Simulation summary

P substituting for Mo at the coincidence interface of tetragonal MoSi2(110) with Ta-terminated WC-type TaN(0001), one solute atom per 0.71 nm², matched at 4:9 surface cells, rotated by 0.1°, TaN strained by 2.8% and 2.5% by RPBE (remark: the same calculation in r2SCAN missed its lab check; an idealized interface, with no sites tried inside the TaN; the conductor would break within itself first) -> ΔW_sep per solute atom (Rice-Wang), solute on the TaN fracture surface, negative for embrittlement -3.00 eV
Ti at the coincidence interface of Cu(111) with N-terminated wurtzite AlN(000-1), one solute atom per 0.72 nm², matched at 13:9 surface cells, rotated by 13.9°, AlN strained by -2.2% and -2.2% by r²SCAN (remark: this method missed its lab check; an idealized interface, with no sites tried inside the AlN; the fracture surfaces are metastable; the conductor would break within itself first) -> solute-induced change in the work of separation per solute atom in the Rice-Wang model, solute on the Cu side after fracture (negative = embrittling) 1.62 eV, work of separation with solute minus that without, per area (solute on the Cu side of the fracture) 0.36 J m-2
Cu segregated at the Σ7 (21-30)[0001] symmetric tilt grain boundary in hcp Ru, one solute atom per 0.61 nm² by GGA-PBEsol (remark: only its sign in r2SCAN was checked against measurements; the host has moments that may be an artifact) -> solute-induced change in the work of separation per solute atom in the Rice-Wang model, lowest-energy site on either fracture surface (negative = embrittling) -0.95 eV
Zr impurity at the Sigma 3 (112) symmetric tilt boundary about [1-10] in bcc Mo, one solute atom per 0.73 nm² by r²SCAN (remark: only its sign was checked against measurements) -> solute-induced change in the work of separation per solute atom in the Rice-Wang model, lowest-energy site on either fracture surface (negative = embrittling) -0.96 eV, Δ(2γ_int), solute at its most stable site on either fracture surface -0.21 J m-2
fluorine segregated at the Cu(111)∥Ru(0001) coincidence interface, one solute atom per 0.72 nm², matched at 13:12 surface cells, rotated by 16.1°, Ru strained by -2.7% and -2.7% by r²SCAN (remark: this method missed its lab check; an idealized interface, with no sites tried inside the Ru; the conductor would break within itself first) -> solute-induced change in the work of separation per solute atom in the Rice-Wang model, solute on the Cu side after fracture (negative = embrittling) -1.88 eV, work of separation with solute minus that without, per area (solute on the Cu side of the fracture) -0.42 J m-2
interstitial B at the coincidence interface of RuAl(110) with Ti-terminated TiN(111), one solute atom per 1.64 nm², matched at 13:21 surface cells, rotated by 11.3°, TiN strained by 1.7% and -1.2% by RPBE (remark: the same calculation in r2SCAN missed its lab check; an idealized interface, with no sites tried inside the TiN; the conductor would break within itself first) -> ΔW_sep per solute atom (Rice-Wang), solute on the TiN fracture surface, negative for embrittlement 0.87 eV
titanium at the coincidence-lattice interface of rhodium (111) with the (0001) face of β-phase Si₃N₄, one solute atom per 1.56 nm², matched at 25:3 surface cells, rotated by 30°, Si3N4 strained by 2% and 2% by RPBE (remark: the same calculation in r2SCAN missed its lab check; an idealized interface, with no sites tried inside the Si3N4; includes a transfer of charge that parted faces wouldn't have) -> ΔW_sep per solute atom (Rice-Wang), solute on the Si₃N₄ fracture surface, negative for embrittlement 1.95 eV
Ag segregant at the N-terminated Cu(111)/TiN(111) coincidence interface, one solute atom per 0.66 nm², matched at 4:3 surface cells, rotated by 30°, TiN strained by -2.4% and -2.4% by r²SCAN (remark: this method missed its lab check; an idealized interface, with no sites tried inside the TiN) -> solute-induced change in the work of separation per solute atom in the Rice-Wang model, solute on the Cu side after fracture (negative = embrittling) -0.57 eV, work of separation with solute minus that without, per area (solute on the Cu side of the fracture) -0.14 J m-2
interstitial N at the coincidence interface of Si-terminated CoSi2(111) with N-terminated WC-type TaN(0001), one solute atom per 0.86 nm², matched at 7:12 surface cells, rotated by 10.9°, TaN strained by -2.2% and -2.2% by GGA-PBEsol (remark: the same calculation in r2SCAN missed its lab check; an idealized interface, with no sites tried inside the TaN; a lower structure may exist; the clean interface may be only metastable; the conductor would break within itself first; the fracture surfaces are metastable) -> ΔW_sep per solute atom (Rice-Wang), solute on the TaN fracture surface, negative for embrittlement 1.39 eV
Mo at the Σ5 (001) twist GB in fcc Rh, one solute atom per 0.72 nm² by r²SCAN (remark: only its sign was checked against measurements) -> solute-induced change in the work of separation per solute atom in the Rice-Wang model, lowest-energy site on either fracture surface (negative = embrittling) -0.21 eV, Δ(2γ_int), solute at its most stable site on either fracture surface -0.05 J m-2
Zn substituting for Al at the Σ5 (310)[001] symmetric tilt grain boundary in CsCl-type NiAl, one solute atom per 0.78 nm² by GGA-PBEsol (remark: not checked against measurements) -> Rice-Wang strengthening energy per solute atom (positive = strengthening, negative = embrittling), solute left at its as-cleaved site 0.20 eV
Al at the fcc Cu Σ13 (320)[001] symmetric tilt boundary, one solute atom per 0.69 nm² by RPBE (remark: only its sign in r2SCAN was checked against measurements) -> Rice-Wang strengthening energy per solute atom (positive = strengthening, negative = embrittling), solute left at its as-cleaved site 0.24 eV
Ti at the Ir/TiN coincidence interface (Ir(111) ∥ TiN(111), Ti-terminated), one solute atom per 1.02 nm², matched at 16:13 surface cells, rotated by 13.9°, TiN strained by 0.8% and 0.8% by r²SCAN (remark: this method missed its lab check; an idealized interface, with no sites tried inside the TiN; the conductor would break within itself first) -> solute-induced change in the work of separation per solute atom in the Rice-Wang model, solute on the Ir side after fracture (negative = embrittling) -0.49 eV, work of separation with solute minus that without, per area (solute on the Ir side of the fracture) -0.08 J m-2
atom of chlorine in place of silicon at the coincidence boundary between (0001)-oriented ruthenium and the Si-terminated (111) face of CoSi₂, one solute atom per 0.86 nm², matched at 7:13 surface cells, rotated by 5.2°, Ru strained by 2% and 2% by GGA-PBEsol (remark: the same calculation in r2SCAN missed its lab check; an idealized interface, with no sites tried inside the Ru; the conductor would break within itself first) -> ΔW_sep per solute atom (Rice-Wang), solute on the CoSi₂ fracture surface, negative for embrittlement -2.79 eV
Si-for-Rh substitution at the coincidence-site-lattice interface of RhAl(110) with O-terminated α-quartz SiO₂(0001), one solute atom per 1.25 nm², matched at 10:6 surface cells, rotated by 0°, SiO2 strained by 0.9% and -1.1% by GGA-PBEsol (remark: the same calculation in r2SCAN missed its lab check; an idealized interface, with no sites tried inside the SiO2; the partner has distorted; the conductor would break within itself first; the fracture surfaces are metastable; the bare oxygen-rich face may have a lower form) -> ΔW_sep per solute atom (Rice-Wang), solute on the RhAl fracture surface, negative for embrittlement 1.24 eV
hydrogen segregated at the Mo(110)∥Ru(0001) coincidence interface, one solute atom per 1.05 nm², matched at 15:16 surface cells, rotated by 24.7°, Ru strained by 3% and 0.9% by GGA-PBEsol (remark: the same calculation in r2SCAN missed its lab check; an idealized interface, with no sites tried inside the Ru) -> solute-induced change in the work of separation per solute atom in the Rice-Wang model, solute on the Mo side after fracture (negative = embrittling) -0.80 eV
interfacial N in coherently matched Rh(111)/Ru(0001), one solute atom per 0.75 nm², matched at 1:1 surface cells, rotated by 0°, Ru strained by -0.6% and -0.6% by r²SCAN (remark: this method missed its lab check; an idealized interface, with no sites tried inside the Ru; the host has moments that may be an artifact; the conductor would break within itself first) -> solute-induced change in the work of separation per solute atom in the Rice-Wang model, solute on the Ru side after fracture (negative = embrittling) -2.79 eV, work of separation with solute minus that without, per area (solute on the Ru side of the fracture) -0.60 J m-2
Ta substituting for Al at the Σ5 (210)[001] symmetric tilt grain boundary in L12 Al3Sc, one solute atom per 1.12 nm² by GGA-PBEsol (remark: not checked against measurements) -> solute-induced change in the work of separation per solute atom in the Rice-Wang model, lowest-energy site on either fracture surface (negative = embrittling) 0.30 eV
F dopant at the coincidence-site-lattice interface between Rh(111) and two stacked graphene sheets, one solute atom per 0.81 nm², matched at 13:16 surface cells, rotated by 13.9°, graphene strained by -1.6% and -1.6% by r²SCAN+rVV10 (remark: the same calculation in r2SCAN missed its lab check; an idealized interface, with no sites tried inside the graphene; the host has moments that may be an artifact) -> W_sep(with solute) − W_sep(clean) per solute atom (Rice-Wang, solute on the graphene fracture surface) 1.40 eV, change in the work of separation per area (solute on the graphene fracture surface) 0.28 J/m²
Cl at the Ir Σ3 (112)[1-10] symmetric tilt GB (fcc), one solute atom per 0.72 nm² by RPBE (remark: only its sign in r2SCAN was checked against measurements) -> Rice-Wang strengthening energy per solute atom (positive = strengthening, negative = embrittling), solute left at its as-cleaved site -3.61 eV
interstitial O at the coincidence interface of tetragonal MoSi2(110) with N-terminated TiN(111), one solute atom per 0.71 nm², matched at 4:9 surface cells, rotated by 0.1°, TiN strained by 0.9% and 0.6% by GGA-PBEsol (remark: the same calculation in r2SCAN missed its lab check; an idealized interface, with no sites tried inside the TiN; the fracture surfaces are metastable) -> ΔW_sep per solute atom (Rice-Wang), solute on the TiN fracture surface, negative for embrittlement 2.39 eV
P substituting for Ti at the coincidence interface of C54 TiSi2(001) with Ti-terminated TiN(111), one solute atom per 1.38 nm², matched at 7:19 surface cells, rotated by 4.2°, TiN strained by -3.1% and -3.6%, with a the shortest axis and c the longest by RPBE (remark: the same calculation in r2SCAN missed its lab check; an idealized interface, with no sites tried inside the TiN; the host has moments that may be an artifact; the interface was relaxed in a higher electronic state; the conductor would break within itself first) -> ΔW_sep per solute atom (Rice-Wang), solute on the TiSi₂ fracture surface, negative for embrittlement -1.14 eV
Sb on the Si site at the (110) twin boundary in MnP-type NiSi, one solute atom per 0.68 nm² by GGA-PBEsol (remark: not checked against measurements; the fracture surfaces are metastable) -> Rice-Wang strengthening energy per solute atom (positive = strengthening, negative = embrittling), solute left at its as-cleaved site -1.00 eV
substitutional Al on Si sites at the Σ11 (113)[1-10] symmetric tilt grain boundary of fluorite-type NiSi₂, one solute atom per 0.72 nm² by GGA-PBEsol (remark: not checked against measurements) -> solute-induced change in the work of separation per solute atom in the Rice-Wang model, lowest-energy site on either fracture surface (negative = embrittling) 0.41 eV